Computed values

harmonic transition-state theory on r2SCAN+rVV10//rev-vdW-DF2 predicts that the elementary step HCOOH* + I* ⟶ HCOO* + HI* on I-precovered Mo(110) at 5.3 I per nm² (cell cross-section 1.12 nm^2) (remark: the same calculation in rev-vdW-DF2 missed its lab check on clean surfaces' barriers; the layer rearranges into a higher form than its reference, and a lower one may exist) has a 200 °C forward rate constant per site at unit coverages, log10(k/s⁻¹) of -2.1, a 300 °C forward rate constant per site at unit coverages, log10(k/s⁻¹) of 0.8, a 400 °C forward rate constant per site at unit coverages, log10(k/s⁻¹) of 2.8 and a log10 of the reverse reaction rate per site in s⁻¹ at unit coverages and 300 °C of 6.0.
harmonic transition-state theory on optB88-vdW//rev-vdW-DF2 predicts that Si$_{3}$H$_{8}$(ad) → SiH$_{3}$SiHSiH$_{3}$(ad) + H(ad) on RuSi(110) (CsCl prototype, Ru/Si-terminated) with CO precoverage 6.2 nm⁻² (cell cross-section 0.97 nm^2) (remark: the same calculation in rev-vdW-DF2 missed its lab check on clean surfaces' barriers; it may split as it lands; the barrier may be too high, as the path starts above the reactants' lowest state) has a 200 °C forward rate constant, log10(k/s⁻¹) of 4.3, a 300 °C forward rate constant, log10(k/s⁻¹) of 5.8 and a 400 °C forward rate constant, log10(k/s⁻¹) of 6.9.